Calculated properties

Q: What does r2SCAN-D4/SMD//B3LYP-D4 give for the aqueous cleavage of the Si-Si bond of SiH2F-SiH3 (a cluster model of silicon) by water (helped by H3PO4) (3 further explicit waters, etchant at 1 mol/L, associative path) (remark: this method missed its lab check; in ωB97M-V/SMD it lies below a neighboring minimum, so is no barrier from that side)?
A: The ΔG(TS3, 2 H transfers) vs. separated reactants at 25 °C is 73.6 kJ mol⁻¹.

Task: estimate the optB86b-vdW on r2SCAN geometries result for Zn diffusing by the vacancy mechanism in IrO2 (iridium oxide) (P4_2/mnm, no. 136) (at an Ir lattice site with a paired Ir vacancy, rich limits bounded by the pure elements or by spontaneously forming vacancies, no competing compounds included) (remark: the same calculation in r2SCAN missed its lab check; a structure wasn't relaxed in its final electronic state; diffusion in real samples may be far faster).
Answer: Ir-rich activation energy for diffusion via equilibrium vacancies 7.10 eV and O-rich activation energy for diffusion via equilibrium vacancies 4.26 eV

Q: What does PBEsol ΔSCF on r2SCAN+rVV10 geometries give for a C atom (bonded to 3 H and C) of intact adsorbed EtOH on bare 4H-SiC(11-20) (coverage 0.93 per nm²) (remark: not checked against measurements; at best metastable, as a reacted form is lower)?
A: The carbon 1s core-level binding-energy shift relative to C bonded to 3 H and C in ethanol vapour is 0.11 eV.

Task: estimate the r²SCAN result for a Ga atom (bonded to 4 O; 3.85 Å from the defect) at interstitial H (charge -1; as a hydroxyl; nearest metals Ga at 2.2 Å, Ga at 2.3 Å, Ga at 2.3 Å, Ga at 2.6 Å and Ga at 2.7 Å) in amorphous InGaO_x (In/Ga = 1/5) (remark: not checked against measurements; a learned potential made the glass; metals trap two of the electrons, and in HSE06 such forms are almost never as stable as charge +1; includes a lasting rearrangement of the glass; without the cell's charged background, about 0.2 eV higher per unit of positive charge; with the core hole its sign may differ).
Answer: initial-state gallium 1s core-electron binding energy minus its mean value in the film without defects 0.28 eV and initial-state gallium 1s core-electron binding energy minus that of the same atom without the defect 0.42 eV

Task: estimate the RPBE//rev-vdW-DF2 result for the reaction AlH(CH3)2Cl* → Al(CH3)2Cl* + H* on Al/Ru-terminated RuAl(110) (remark: this method puts whole depositions too far uphill).
Answer: reaction energy E_rxn, non-interacting separate adsorbates -0.62 eV

Task: estimate the optB88-vdW//rev-vdW-DF2 result for the reaction AlHF2* → AlF2* + H* on Pt(111) (remark: the same calculation in rev-vdW-DF2 missed its lab check; the saddle is mainly another motion than the bond's breaking).
Answer: activation energy (Ea) relative to the adsorbed reactant state 0.01 eV and ETS − E(gas-phase reactant) -0.96 eV

Q: What does HSE06 on r2SCAN+rVV10 geometries give for wurtzite AlN with Fe on 16.7% of the cation sites (stress-free, one quasi-random Al40Fe8N48 cell, lowest unconstrained path found for polarization reversal in 48 formula units) (remark: not checked against measurements; an electronic state is unsure)?
A: The ferroelectric switching barrier is 83.1 meV per formula unit.

Task: estimate the detailed balance with unit sticking on RPBE//rev-vdW-DF2 result for EtCpH* on Rh(100) (EtCpH: 1-ethylcyclopentadiene) (remark: the same calculation in rev-vdW-DF2 missed its lab check on binding energies).
Answer: desorption rate constant at 200 °C, log10(k/s⁻¹) 10.3, desorption rate constant at 300 °C, log10(k/s⁻¹) 11.7 and desorption rate constant at 400 °C, log10(k/s⁻¹) 12.7

Q: What does r2SCAN ΔSCF give for a Ga atom (neighbours O at 1.84, 1.85, 1.86 and 1.98 Å; nearest metal In at 2.99 Å; 2.72 Å from the defect) at interstitial H (charge +1; as a hydroxyl; nearest metals In at 2.6 Å, In at 2.7 Å, Ga at 2.7 Å, In at 2.8 Å and In at 3.0 Å) in a-In–Ga–Zn–O with cation ratio In:Ga:Zn = 2:1:2 (remark: not checked against measurements; a learned potential made the glass; without the cell's charged background, about 0.2 eV higher per unit of positive charge)?
A: The ΔEB(Ga 2p) with respect to the pristine-film Ga average is 0.38 eV.

Q: What does PBEsol ΔSCF on r2SCAN+rVV10 geometries give for a surface O atom (bonded to H and Zr, and to Si of the adsorbate; 0.2 Å above the adsorbate-free surface's top heavy atom) beside intact adsorbed SiH2Cl2 on hydroxylated monoclinic ZrO2(-111), with 4.5 bridging OH per nm² (coverage 0.75 per nm²) (remark: its lab check passed, but had no case like this; at best metastable, as a reacted form is lower; a bond of the surface opens)?
A: The O 1s BE (vs. E_vac of the adsorbate-free surface, one-point calibration to experiment) is 536.95 eV and the oxygen 1s core-electron binding energy shift (ΔCEBE) from the same level in the substrate is 2.12 eV.

Q: What does PBEsol on HSE06 geometries give for Ga on P's site in zinc-blende InP (F-43m) (charge +3, spin 1/2, about Cs symmetry, nucleus: P with 4 In at 2.51 to 2.58 Å, 4.52 Å from the atom with the most spin, mean of 2 alike) (remark: this charge is never the stable one)?
A: The Voronoi spin population of the atom is 0.047 electrons.

Q: What does r²SCAN give for an O atom (bonded to 1 Ga and 3 Zn; 3.87 Å from the defect) at an O vacancy (charge +2; the missing O was bonded to 1 Ga and 2 Zn; nearest metals Zn at 2.3 Å, Zn at 2.6 Å, Ga at 2.9 Å, Zn at 3.1 Å and Zn at 3.1 Å) in amorphous GaZnO_x (Ga/Zn = 1/2) (remark: such values missed their lab check; a learned potential made the glass; the sign means little, as η is near 1)?
A: The NQCC C_Q for ¹⁷O is 3.27 MHz and the quadrupolar asymmetry is 0.94.

Task: estimate the ωB97M-V/C-PCM//B3LYP-D4 result for Si–O bond cleavage by aqueous OH⁻ in the low-k organosilicate cluster model Si(CH3)(OH)2-OSiH3 (6 additional explicit H₂O, etchant at 1 mol L⁻¹, associative reaction path) (remark: this method missed its lab check).
Answer: free energy of activation ΔG_act (25 °C, max. rise from reactants or any prior minimum) 57.4 kJ mol⁻¹ and base-10 logarithm of the per-bond Eyring rate in s⁻¹ at 25 °C and an etchant concentration of 1 mol L⁻¹ 2.7

Task: estimate the r²SCAN result for amorphous Ta75Si25 with one Ta atom replaced by P (unweighted average over sites) (remark: a learned potential made the glass).
Answer: Bader effective charge of P, positive for electron loss -1.41 e, volume assigned to phosphorus by Bader partitioning of the charge density 17.8 Å^3, magnetic moment per P atom 0 Bohr magnetons and shortest P–X distance (X = any atom) 2.42 Å

Q: What does r2SCAN molecular dynamics give for the recoil ejection of SiF from the surface of Si0.5Ge0.5(100)-(2×1) with one H on each dimer atom, then H replaced by F at 1.6 per nm² (SiF given a 7.872 eV kick as a whole normal to and out of the surface, 1 Si-Si and 2 Si-Ge bonds to the surface, Si lying 1.55 Å below the top atom, 1.22 nm² lateral cell, 0 K, one MD run)?
A: The outward normal displacement Δz of SiF at 107.8 fs is 3.51 Å, the outward normal displacement Δz of SiF at 136.3 fs is 4.01 Å and the outward normal displacement Δz of SiF at 170.8 fs is 4.51 Å.

Task: estimate the GGA-PBEsol result for layered hexagonal phase of Al0.67Sc0.33N with an yttrium cation fraction of 16.7%, constrained to stay flat (lattice-matched in plane to wurtzite (0001), biaxially strained by -1%, one SQS supercell (Al24Sc16Y8N48)) (remark: not checked against measurements).
Answer: energy relative to the wurtzite film 177.8 meV per formula unit

Q: What does rev-vdW-DF2 give for the band of the skeletal bend at CH bonded to two C and two W (mixed with the skeletal bend at C bonded to two C, N and two W; one mode per cell) at the reacting site after the step aniline → NHPh* + H* (aniline dissociates at a bond to H) on W(110) (clean) (1.1 nm² surface cell) (remark: not checked against measurements; the product may have lower forms)?
A: The IR intensity per cell from the dynamic dipole normal to the surface is 0.0 km/mol.

Task: estimate the PBEsol on HSE06 geometries result for Al on Hf's site next to N on O's site in HfO2 (Pca21) (charge +1, spin 1/2, on the O site with 3 Hf at a mean 2.10 Å, about C1 symmetry, nucleus: O with 1 N at 1.41 Å and 2 Hf at 2.15 to 2.27 Å, 1.41 Å from the atom with the most spin) (remark: the electron may be partly the host's own).
Answer: ¹⁷O Fermi contact term -2.14 MHz, electron–nuclear dipolar coupling constant T for ¹⁷O (A∥ = A_iso + 2T) -19.8 MHz, ¹⁷O CQ -11.0 MHz and Voronoi spin population of the atom 0.112 electrons

Task: estimate the RPBE//r2SCAN+rVV10 result for the reaction O-H* + ZrCl4 → O-ZrCl3* + HCl (first ligand exchange) on chlorinated α-Al2O3(0001), with 5.1 terminal Cl and 5.1 bridging OH per nm² (1.37 nm² cell) (remark: r2SCAN+rVV10 missed its lab check on barriers; includes a rearrangement after desorption).
Answer: overall barrier Eb (biggest climb from any state to a downstream state, up to and including desorption) 3.91 eV

Task: estimate the PBEsol (partly with r2SCAN force constants) + T-matrix result for an interstitial Mo atom (Mo_i) in wurtzite AlN (zero net charge) (remark: not checked against measurements; from a small supercell, whose images affect the defect strongly).
Answer: minimum resonant phonon-scattering frequency, sharp or broad, from the phase shifts δ(ω) 6.4 THz

Q: What does RPBE on r2SCAN geometries give for vanadium diffusing by the vacancy mechanism in Hf (P6_3/mmc, no. 194) (occupying the Hf lattice site, associated with a missing Hf atom) (remark: not checked against measurements)?
A: The Em in the (001) plane is 0.72 eV, the upper limit on the migration energy for diffusion in all three dimensions is 0.73 eV, the energy of the highest solute–vacancy exchange transition state above the lowest-energy solute–vacancy pair is 0.72 eV and the solute–vacancy binding energy (positive = attractive) is 0.05 eV.

Q: What does TASK on r2SCAN geometries give for Zn2SnO4 (P4122) doped to 1.5×10²¹ cm⁻³ with Ti on the Zn sublattice (6.25% of sites) (periodically repeated neutral dopants, site with 6 O neighbors and point symmetry 2, r2SCAN lattice constants of the pristine host, no SOC) (remark: not checked against measurements)?
A: The minority-channel Ti d-level centroid in the conduction band, E − E_VBM is 6.21 eV, the bottom of the Ti d level in the conduction band in the minority-spin channel, referenced to the valence band maximum is 5.29 eV, the top of the minority-spin-channel Ti d band inside the conduction band, referenced to the VBM is 8.32 eV, the degree of filling of the minority-spin titanium d impurity level lying in the conduction band is 0.0 % and the minority-spin Ti d conduction-band level weight on Ti is 52 %.

Q: What does optB88-vdW//rev-vdW-DF2 give for Al(CH3)2Cl(ads) → Al(CH3)Cl(ads) + CH3(ads) on Al3Ta(110) (Al termination, F precoverage 15.1 nm⁻²) (supercell area of 1.4 nm²) (remark: the same calculation in rev-vdW-DF2 missed its lab check on clean surfaces' barriers; the layer has a lower arrangement that the search missed; the saddle has no imaginary mode on a rigid slab; the surface itself rearranges; counts from the reactant's rearranged layer; the search may have missed a lower arrangement of the layer; may include a further rebuilding of the surface; any barrier to entering the layer is left out)?
A: The ETS − E(gas-phase reactant) is -0.01 eV.

Task: estimate the GGA-PBEsol result for Mn substituting for Si at the Σ3 (112)[1-10] symmetric tilt grain boundary in fluorite CoSi2 (0.96 solute atoms per nm²) (remark: not checked against measurements).
Answer: lowest segregation energy relative to the same kind of site in bulk CoSi2 (negative if bound) -0.63 eV